compound & symmetry & theory & density ρ [g cm⁻³] & signed distance to the hull of all other phases (positive above) [meV atom⁻¹] & E_coh per atom [eV/atom] \\
\hline
In6ZnSiAs2Se9 & No. 156 & r2SCAN+rVV10 & 4.71 & 45 & 3.35 \\